DFT results

Ge3Si (C2/m), (110) surface plane, slab thickness 7.6 Å, H-passivated by DFT (PBEsol) → ionization energy 4.81 eV
Ga3As2PO12 (C2) by r2SCAN meta-GGA (remark: doubtful: two programs disagree under PBEsol) → mean distance to the nearest neighbour 1.665 Å, mean distance from As to its 4 nearest neighbours 1.683 Å
ZrOSe (P4/nmm), (100) surface plane, t_film = 3.6 Å by r2SCAN meta-GGA → mean distance to the nearest neighbour 2.327 Å, distance between the film's outermost nuclei 3.100 Å, shortest distance between two atoms 2.112 Å
LiFeO2 (I41/amd), (001) surface, 8.1 Å film by DFT (PBEsol) → surface energy 0.71 J/m2
Sn2SeTe (R-3m), (11-20) surface plane, t_film = 4.3 Å by HSE06 hybrid DFT → ionization energy 5.03 eV
Zr2N2ClBr (R3m) by PET-OMat-S+D3(BJ) (machine-learned potential) → shear modulus (Hill average) 22.46 GPa, Young's modulus (Hill average) 58.72 GPa, elastic constant C11 170.9 GPa, elastic constant C12 74.62 GPa, elastic constant C13 14.94 GPa, elastic constant C33 40.82 GPa
IrO2 (P42/mnm), (100) surface, 6.8 Å film by r²SCAN+rVV10 → surface energy 2.69 J/m2
Na2TaNbO6 (C2) by HSE06@PBE → computed band gap 5.83 eV
Zr3TiLi4 (I4mm) by PET-OMat-S (machine-learned potential) → volume 21.1 Å³/atom
In2SeS (R3m), two-dimensional crystal, N = 2 layers by PBE+D3(BJ) → mean distance to the nearest neighbour 2.593 Å, height between the outermost atoms 13.48 Å, mean spacing of the layers 8.205 Å
TaNbN (P4/nmm), point defect S(N), 1 in every 8 substituted by DFT (PBE) → density of states within about 0.4 eV of the Fermi level 0.550 states/eV per atom
SnGe2SiO8 (Pm) by optB88-vdW → mean electron mass 0.23 m_e